First-principles data

Task: estimate the SCAN result for In₂Bi₃Sb [P6̄m2, #187] (-1.5% strain applied along the [0001] axis) (remark: doubtful: the k-mesh, or the interpolation on it, may be too coarse).
Answer: electronic density of states near the Fermi level (within about 0.2 eV) 0.509 states/eV per atom

Task: estimate the r²SCAN result for LiCoC₂O₆ [R3̄, #148].
Answer: calculated energy gap 2.19 eV

Q: What does HSE06 give for Fe₅CoRh₂ [P4₂/mmc, #131]?
A: The electronic density of states near the Fermi level (within about 0.4 eV) is 0.198 states/eV per atom, the spin polarization ratio near the Fermi energy is -6.05 % and the maximum local spin moment is 3.371 μB.

Task: estimate the optB88-vdW result for RuB [P-6m2] (-0.8% uniaxial strain along [11-20]).
Answer: volume per atom 10.2 Å^3/atom

Task: estimate the HSE06+D3 result for β-gallium(II) sulfide (+1.5% strain applied along the [112̄0] axis).
Answer: calculated energy gap 2.40 eV
Experiment gives unstrained GaS (P63/mmc) a band gap of 2.5 eV.

Task: estimate the MACE-MPA-0 (machine-learned potential) result for Pd₃Cu₂ [R3̄m, #166].
Answer: bulk elastic modulus 143 GPa

Q: What does PBEsol give for TiRu2Si [Fm-3m]?
A: The volume per atom is 13.1 Å^3/atom.

Task: estimate the optB88-vdW result for Ta3MoC4 [Pm-3m].
Answer: ΔH_f -0.55 eV per atom